transition-state theory on r²SCAN+rVV10 (no better than guessing on published processes) predicts that the initial uptake of Mo(CO)6 after the inhibitor (dimethylamino)trimethylsilane (100 Pa; a full layer wherever it stays) on bare Mo(110) vs. a-SiO$_{2}$ (4.1 OH/nm²) (precursor partial pressure 10 Pa) (remark: this method missed its lab check on sticking probabilities; first steps on ideal surfaces, not a film's selectivity; one patch of a glass that a learned potential made; the slab has a lower form; this approach missed its lab check on selectivity; uptake on Mo(110) is rough; uptake on SiO2 is rough) has a log10 of the uptake rate on Mo(110) over that on SiO2 (150 °C) of 15.2 and a log10 of the uptake rate on Mo(110) over that on SiO2 (250 °C) of 12.0.